crystal; space group; system; method; remark; result
molybdenum (Mo); Im-3m; C-N interstitial pair, 108-site supercell, 3.11 Å apart, sharing 2 host neighbours, C beside 6 Mo, N beside 6 Mo; PBEsol on rescaled r2SCAN geometries; "not checked against measurements; the interaction reaches far, so further shells and periodic images may matter"; pair binding energy (positive when binding is favorable) 0.306 eV
ruthenium aluminide (RuAl); Pm-3m; interstitial O paired with Ti substituting for Al, CsCl type structure, 108-site supercell; RPBE on rescaled r2SCAN geometries; not checked against measurements; E_bind for the most energetically favourable geometry found (positive if bound) 0.270 eV